First-principles data

SOGGA11 run on Hg2Cd3S3Te2 (space group I-4m2), +2.4% strain along [001], no Poisson relaxation finished: theoretical energy band gap = 0.72 eV